First-principles data

Within r²SCAN+U, KCrSnO4 (Pm) is found to have a ΔE$_f$ of -2.09 eV per atom.

Ca$_6$Co$_3$FeO$_{12}$ (C2, no. 5) was studied in r²SCAN+U, where its ΔE$_f$ equals -2.44 eV per atom.